crystal, symmetry, case, functional, remark, result, expt.
InMgSb, "R3m, no. 160", -, PBEsol, -, mean atomic volume 26.9 Å3/atom, -
Ta2Mn2Cr3Ru, Pmmm, -, MACE-MPA-0 (machine-learned potential), without LO-TO splitting, highest Γ-point phonon frequency 252 1/cm, -
CBTS, "I222, no. 23", at 1 GPa, HSE06, -, lattice constant a 6.357 Å; unit cell dimension b 7.339 Å; c 8.099 Å; crystal density 4.495 g/cm^3; mean nearest-neighbour distance 2.353 Å; minimum first-shell coordination distance d_min of Ba 3.257 Å, "BaCu2SnS4 (trigonal, P31) at ambient pressure: density = 4.616 g/cm³ (X-ray density from lattice parameters)"
VCo₂Al, "P4/mmm, no. 123", -, r²SCAN, -, E_form -0.41 eV/atom, -
rutile SnO2, P42/mnm, -, HSE06, doubtful: two programs disagree under PBEsol, theoretical minimum direct band gap 2.902 eV, "band gap = 3.7 eV (rutile, 0 K)"
RuNi₄Al₅, "P4/mmm, no. 123", -, LDA, -, DOS near EF (about ±0.2 eV) 0.458 states/eV per atom, -
MnFeCu₂Te₄, "P4̄2m, no. 111", -, PBEsol, -, DOS near EF (about ±0.4 eV) 0.601 states/eV per atom; maximum atom-resolved spin moment 3.203 μ_B, -
LiBa₂PtO₆, "P4/mmm, no. 123", -, r²SCAN, -, lattice constant a 3.947 Å; c 8.564 Å; crystal density 7.129 g/cm^3; mean nearest-neighbour distance 2.122 Å, -